Crystal	Symmetry	measured	Theory	Net moment [μB/atom]
NaPO3	P-1	-	r2SCAN0	0.00
Fe2O3	C2	Fe2O3 (γ (maghemite)): saturation moment per atom 0.478 μB (0 K)	r2SCAN+U	0.25